Calculated properties

Calculations on an O atom (bonded to 3 Ga; 2.58 Å from the defect) at an O vacancy holding one H (charge -1; as H on metal; the missing O was bonded to 1 In and 2 Ga; nearest metals Ga at 1.3 Å, Ga at 1.8 Å, In at 2.4 Å, Ga at 3.1 Å and Ga at 3.6 Å) in amorphous indium-gallium oxide (1:5 In:Ga) with DFT-r2SCAN (remark: such values missed their lab check; a learned potential made the glass; the structure isn't a minimum in HSE06; it may ionize in a larger cell; metals trap two of the electrons, and in HSE06 such forms are almost never as stable as charge +1) yield a C_Q(¹⁷O) of 4.64 MHz and an EFG asymmetry parameter η of 0.20.
With r²SCAN+rVV10, we obtain for O3 on α-quartz SiO2(10-10) bearing 7.6 vicinal silanols per nm² (intact molecule, surface coverage 0.76 nm^-2) a closest-contact distance between adsorbate O and surface Si atoms not bonded to each other of 3.18 Å and a maximum change in O–O bond length upon adsorption of 0.006 Å.
With DFT-HSE06, we obtain for Te_Se point defect in 1L Janus MoSSe (2H), free-standing (remark: not checked against measurements) a q = 0 formation energy w.r.t. solid Te and solid Se of 0.82 eV.
With RPBE//r²SCAN+rVV10, we obtain for the ligand transfer F* + SiCl2(CH3)2 → Cl* + SiFCl(CH3)2, which hands Cl to a top Al atom (originally bonded to 5 F) on α-AlF3(11-20) (1.39 nm² cell) (remark: r2SCAN+rVV10 missed its lab check on barriers) an energy barrier from the adsorbed state of 0.66 eV, a transition-state energy vs. reactants at infinite separation of 0.71 eV and a reverse barrier height referenced to the adsorbed products of 0.53 eV.
Calculations on the bimolecular gas-phase exchange MoF6 + Ga(CH3)3 → Mo(CH3)F5 + Ga(CH3)2F with ωB97M-V//ωB97X-D3(BJ) (remark: not checked against measurements) yield a H(products) − H(reactants) at 298 K of -9.6 kJ mol⁻¹, a ΔG_rxn (100 °C, 1 bar) of -16.4 kJ mol⁻¹, a ΔG_rxn (200 °C, 1 bar) of -18.6 kJ mol⁻¹, a ΔG_rxn (300 °C, 1 bar) of -20.8 kJ mol⁻¹ and a ΔG_rxn (400 °C, 1 bar) of -23.1 kJ mol⁻¹.
Calculations on the gas-phase protolysis Nb(OH)2F3 + H2O → Nb(OH)3F2 + HF with r²SCAN-D4//ωB97X-D3(BJ) (remark: the same calculation in ωB97M-V missed its lab check on activation energies; the saddle lies below the separated products; a lower saddle may exist) yield a Δ‡H at 298 K (singlet PES, referenced to separated reactants) of -1.3 kJ mol⁻¹.
Calculations on an interstitial K atom in rhombohedral Bi2Te3 (R-3m) with HSE06 + a hydrogenic model with r²SCAN's band mass (remark: a lower state may be missing; spin-orbit coupling matters here, and is left out; this method missed its lab check) yield an E(+1/0) - E_VBM of 0.86 eV and an E_CBM - E(+1/0) of 0.00 eV.
With DD-RSH-CAM, we obtain for Se on N's site in GaAl7N8 (Cm) (an ordered alloy, on the 4b site with 3 Al + 1 Ga neighbours at a mean 1.90 Å) (remark: a lower state may be missing; this method missed its lab check on levels) a FWHM at 300 K of the luminescence from hole capture by a centre of charge 0 of 0.75 eV.
With transition-state theory on PBEsol with r²SCAN+rVV10's prefactor, we obtain for a single Pt adatom at a close-packed step of Pt(100) (remark: the same calculation in r2SCAN+rVV10 missed its lab check on barriers; the prefactor is assumed, and may be tenfold off) a Γ_ex per path for step descent at 25 °C of 8.9e-06 s⁻¹, a Γ_ex per path for step descent at 100 °C of 0.028 s⁻¹, a Γ_ex per path for step descent at 250 °C of 260 s⁻¹ and a Γ_ex per path for step descent at 400 °C of 42000 s⁻¹.
Calculations on Hg on Al's site in α-Al2O3 (R-3c) (net spin 2 μB at charge +1 and 1 μB at charge 0) with HISS (remark: such barriers missed their lab check, and real ones can be far lower) yield a hole capture barrier E_b (classical, CCD, initial charge state q = 0) of 0.24 eV and a non-radiative hole-capture barrier by Marcus theory, starting from charge state 0 of 0.17 eV.
Calculations on an O atom (bonded to 2 In and 2 Ga; 3.11 Å from the defect) at an O vacancy holding one H (charge -1; as H on metal; the missing O was bonded to 1 In, 1 Ga and 1 Zn; nearest metals Zn at 1.9 Å, Ga at 1.9 Å, In at 2.2 Å, Ga at 3.2 Å and In at 3.7 Å) in amorphous indium gallium zinc oxide with an atomic ratio of In:Ga:Zn = 3:2:1 with HSE06 on r²SCAN geometries (remark: such values missed their lab check; a learned potential made the glass; metals trap two of the electrons, and in HSE06 such forms are almost never as stable as charge +1) yield a C_Q(¹⁷O) of 2.20 MHz.
With one-shot HSE06 on r²SCAN+rVV10 orbitals and geometries, we obtain for a free-standing (111) slab of polar orthorhombic (Pca21) ZrO2 with 6 cation layers (polar c axis, OH⁻ groups added to the positive face and H⁺ ions to the negative face, 1 of each per 46 Å² surface cell) (remark: not checked against measurements; sensitive to the arrangement of H; the k-mesh can miss a band edge) a depth of the bulk conduction band minimum below the vacuum level of the positive polar face of 2.02 eV and an E_ea relative to the bulk conduction-band edge (negatively polarised face) of 1.58 eV.
With B3LYP-D4/C-PCM, we obtain for the first transition state in the aqueous cleavage of the Ga-N bond of Ga(OH)2(H2O)-NHGa(OH)2(H2O) (a cluster model of GaN) by HBr (3 further explicit waters, etchant at 1 mol/L, its parts already together, a path on which the metal first binds the new group; at this point: Ga-Br forms) a modulus of the imaginary frequency ω_i of 35 1/cm.
Calculations on an O atom (bonded to 1 In, 1 Ga and 2 Zn at 1.93 to 2.28 Å) in amorphous indium gallium zinc oxide with an atomic ratio of In:Ga:Zn = 1:2:1 (defect-free quenched configuration #7) with LAK on r²SCAN geometries (remark: such values missed their lab check; a learned potential made the glass) yield a C_Q(¹⁷O) of 3.29 MHz.
With rev-vdW-DF2, we obtain for HI* on Rh(111) bearing 2.5 pre-adsorbed N,N′-dimethylacetamidinate (Me-amd) ligands per nm² (1.57 nm² cell, Me-amd: N,N'-dimethylacetamidinate) a smallest bond length between I of the adsorbate and Rh of the surface of 2.69 Å and an I–H bond distance in the adsorbate of 1.75 Å.
Calculations on vacancy-assisted diffusion of substitutional Au on Ni sites in Ni (Fm-3m) (path: the lowest for long-range travel) with RPBE (remark: this method missed its lab check) yield a ΔV_m (> 0 if the migration barrier rises under compression) of 1.9 Å3, a biaxial strain sensitivity of the activation energy for migration, (111) plane, tension positive, signed minimum over orientations of -41 meV/%, a strain derivative of the migration barrier for biaxial strain in the (111) plane (tensile positive), maximum over orientations of -20 meV/%, a lowest (signed) strain coefficient of the migration energy among orientations, under uniaxial tension along [100] of -81 meV/% and a (∂E_m/∂ε)_max over orientations, uniaxial stress along [100], tension positive of 37 meV/%.
With DFT-HSE06, we obtain for N on Si's site near the interface of pseudomorphic Si0.75Ge0.25 on Si(001) (Si0.75Ge0.25 side of interface 1, d = 7.9 Å) (remark: one site in one model; shallow levels aren't counted) a most stable defect charge state with the Fermi energy at the valence-band maximum of Si0.75Ge0.25 of 1 e and a lowest-energy charge state with the Fermi level at the Si0.75Ge0.25 CBM of -1 e.
Calculations on La,Gd-codoped t-Hf0.5Zr0.5O2 (P42/nmc) with 3.12% La and 3.12% Gd on the cation sublattice and 1.56% of O sites vacant for charge compensation (fully relaxed, single Hf15Zr15LaGdO63 SQS) with r²SCAN+rVV10 (remark: the tetragonal cell is distorted, and is tetragonal only on average) yield a mean Gd bond length of 2.343 Å.
With DLPNO-CCSD(T)/CBS//B3LYP-D4 plus ωB97M-V/SMD solvation, we obtain for the reaction of the OH⁻ ion with SiH(GeH3)(OH)-H (a cluster model of SiGe) in water that breaks the Si-H bond (with 3 extra explicit water molecules and 1 M etchant, via an associative route) (remark: this method missed its lab check) a ΔG of the product complex vs. separated reactants (25 °C) of -88.8 kJ mol⁻¹.
Calculations on the complex formed by N-site S and Ga-site Mn in wurtzite GaN (charge +1, spin 2, about Cs symmetry, nucleus: Mn with 3 N at 1.90 to 1.97 Å and 1 S at 2.34 Å, part of the defect and with the most spin) with DFT-HSE06 (remark: transition-metal guests' couplings missed their lab check; the orbital term is left out, and may be large) yield a ⁵⁵Mn isotropic hyperfine coupling constant of -56.7 MHz and an axial hyperfine constant b(⁵⁵Mn) (A∥ = A_iso + 2b) of 19.7 MHz.
Calculations on the reaction Al(dmap)(CH3)* → Al(dmap)* + CH3* on Al-terminated Ni2Al3(10-11) (dmap: 1-dimethylamino-2-propoxide) with harmonic transition-state theory on optB88-vdW//rev-vdW-DF2 (remark: the same calculation in rev-vdW-DF2 missed its lab check on barriers) yield a base-10 logarithm of the forward reaction rate constant in s⁻¹ at 200 °C of 4.0, a base-10 logarithm of the forward reaction rate constant in s⁻¹ at 300 °C of 5.5, a base-10 logarithm of the forward reaction rate constant in s⁻¹ at 400 °C of 6.5 and a log10 of the reverse reaction rate per site in s⁻¹ at unit coverages and 300 °C of 4.8.
With rev-vdW-DF2//r²SCAN+rVV10, we obtain for the etch reaction LaCl3(s) + 3 HBr(g) → LaBr3(g) + 3 HCl(g) of periodic bulk crystal of LaCl3 (P63/m) (remark: only r2SCAN+rVV10 has a lab check's verdict) an overall reaction energy per atom removed of 3.07 eV.
With DFT-r2SCAN, we obtain for Cu dopant on the Si lattice site at the Shockley partial with 90° between its line and Burgers vector in Si (Fd-3m) (Burgers vector 1/6⟨112⟩, line along ⟨110⟩, glide plane (111), core structure: glide set, with the double-period reconstruction, one defect per 15.4 Å of line) a nearest-neighbour distance of Cu in the bulk, charge state -1 of 2.28 Å and a Löwdin charge of Cu in the bulk, charge state -1 of 0.78 e.
With rev-vdW-DF2, we obtain for an ordered monolayer of the carboxylic acid C9H18O2 (R-COOH → RCOO* + ½ H2, R = octyl) on bare Ir(111) (4.49 molecules per nm², 2 per cell) (remark: this kind of calculation missed its lab check; such tilts were far too large) a mean polar angle of the tail axes w.r.t. the surface normal of 34 degrees.
Calculations on a free-standing α-Al2O3(0001) slab (corundum, R-3c) with 7 cation layers (indexed on a 4.8 × 4.8 × 13.0 Å cell, 2×2 supercell, clean, 1 Ga substituting for Al per 78 Å² cell in the second cation layer) with r²SCAN+rVV10 (remark: not checked against measurements) yield a layer-resolved mean bond-vector change on doping, cation layer 7 from the dopant side of 0.00 Å.
Calculations on Mo-site Hf in MoN (Pnma) (Δμ_i ≤ 0 and vacancy E_f ≥ 0 as the only bounds on the rich limits, no limits from other compounds) with DFT-r2SCAN (remark: not checked against measurements; the perfect host can distort, which makes this less sure) yield a solution energy of Hf under Mo-rich conditions, relative to bulk Hf of -1.94 eV and a solution energy of Hf under N-rich conditions, relative to bulk Hf of -2.97 eV.
With BEEF-vdW on rescaled rev-vdW-DF2 geometries, we obtain for the H_Rh substitutional defect 0.5 Å beneath the Si-terminated MnP-type RhSi(011) surface (b < a < c convention, H at the vacancy's side, vacancy formation taken into account) (remark: the same calculation in rev-vdW-DF2 missed its lab check on pure metals; metastable, as the impurity lies lower away from the site) a substitutional energy of H in place of Rh (H from ½ H2 gas, Rh to bulk Rh) of 2.22 eV and a segregation energy relative to the equivalent site 3.3 Å below the surface (negative if this site is favored) of -0.81 eV.
Calculations on an O atom (bonded to 3 Hf at 2.03 to 2.14 Å; 2.7 Å from the defect's centre; 4.0 Å into the amorphous HfO2 from the interface) at interstitial O (charge -2; 2.7 Å into the amorphous HfO2 from the interface) in a stack of a-HfO2 on a-In3GaZn2O8 with HSE06 ΔSCF (remark: atoms' shifts narrowly missed their lab check; one small model of the interface; includes a wider rearrangement of the stack; atoms move off their sites) yield an O 1s binding energy shift relative to the average inside the defect-free amorphous HfO2 of -0.78 eV.
Calculations on a short-circuited TiC(111)/ZrO2(001)/TiC(111) capacitor with a polar Pca2_1 film and C-terminated electrodes (8 cation planes thick, rock-salt TiC strained to fit the film, single domain, polarization counted from cubic fluorite, polarity named as it started, at the interface that the polarization points away from) with r²SCAN+rVV10 (remark: not checked against measurements; the film didn't stay uniform, so its phase and any polarization are only the starting ones; an electrode reconstructed; an interface reacted; the film reconstructed here) yield an interface distance d from the film's terminal cations to the electrode's first atomic layer of 1.83 Å, a Δz_buckling (first electrode layer) of 0.75 Å, an electrode Bader charge (half nearest the interface) of 3.51 e/nm², a Bader atomic charge averaged over the film's outermost O atoms of -1.28 e and a height of the film's outermost O atom relative to its last cation plane of 2.39 Å.
Calculations on Rh_1 on Al(111) (adsorbate–surface reactions permitted) with DFT-PBEsol (remark: the same calculation in r2SCAN+rVV10 missed its lab check; it reacts with the surface, and a lower structure may well be missing) yield an atomic binding energy to the surface, referenced to the atom in vacuum (positive if bound) of 7.81 eV.
Calculations on the reaction AlI3* → AlI2* + I* on Al/Rh-terminated RhAl(110) precovered with 11.9 F per nm² (1.01 nm² cell) with r²SCAN+rVV10//rev-vdW-DF2 (remark: the same calculation in rev-vdW-DF2 missed its lab check on clean surfaces' barriers; the layer has a lower arrangement that the search missed; the saddle has no imaginary mode on a rigid slab; the surface itself rearranges; counts from the reactant's rearranged layer; may include a further rebuilding of the surface; any barrier to entering the layer is left out) yield an E_TS − E(gas-phase reactant) of -3.06 eV.
Calculations on a Ga atom (bonded to 4 O; 3.38 Å from the defect) at an O vacancy holding two H (charge 0; as two H on metals; the missing O was bonded to 2 Ga and 1 Zn; nearest metals Ga at 1.8 Å, Zn at 2.0 Å, Ga at 2.8 Å, Zn at 3.2 Å and Zn at 3.3 Å) in amorphous Ga-Zn oxide (Ga:Zn = 1:5) with DFT-r2SCAN (remark: such values missed their lab check; a learned potential made the glass; includes a lasting rearrangement of the glass) yield a gallium-71 quadrupolar coupling C_Q of 9.2 MHz and an EFG asymmetry parameter η of 0.87.